Simulation summary

Task: estimate the WC result for modified-fluorite ruthenium dioxide (pressure: 3 GPa) (remark: doubtful: it includes the strain energy of another functional's geometry).
Answer: ΔH relative to the rutile-type structure 26.49 meV/atom

Q: What does GGA-PBE give for ZnF2 (space group Fm-3m) (at 2.5 GPa) (remark: doubtful: it includes the strain energy of another functional's geometry)?
A: The ΔH relative to the rutile-type structure is 122.1 meV/atom.

Task: estimate the WC result for TaO2 (space group Fm-3m) (at 6 GPa) (remark: doubtful: it includes the strain energy of another functional's geometry).
Answer: ΔH relative to the rutile-type structure 188.1 meV/atom